DFT results

CdGeN2 (I-42d) by HSEsol -> ΔE_f -0.08 eV/atom